compound & space group & case & functional & remark & vacuum work function [eV] \\
\hline
BaPt3 & R-3m & (11-20) surface, 6.8 Å slab & HSE06 & - & 3.7 \\
CaIrInGa2Al & Pmma & (001) surface, 7.1 Å slab & r2SCAN & - & 3.2 \\
Sc2ZrPd & P4/mmm & (110) surface, 11.6 Å slab & HISS & - & 3.4 \\
WCo & P63/mmc & (10-10) surface, 4.1 Å slab & HSE06 & - & 4.4 \\
SnB2O3F2 & P31m & two-dimensional (2D) nanosheet, 2-layer-thick film & optB86b-vdW & doubtful & 10.5 \\
SrMgAu2Ga2 & P-3m1 & (10-10) surface, 3.9 Å slab & r2SCAN & - & 3.8 \\
Fe3AlSi2 & P4/mmm & (110) surface, 3.9 Å slab & r2SCAN & - & 4.6 \\
Pd8AuSn2 & C2/m & (100) surface, 13.3 Å slab & LDA & - & 4.7 \\
NbCoP & Pnma & (100) surface, 9.1 Å slab & HSE06 & - & 4.8 \\
W2IrRh & I4/mmm & (100) surface, 3.9 Å slab & r2SCAN & doubtful & 4.5 \\
CaGe3 & I4/mmm & (101) surface, 12.6 Å slab & PBEsol & - & 4.1 \\
V2Co2Zn & P4/mbm & (101) surface, 9.9 Å slab & r2SCAN & - & 3.9 \\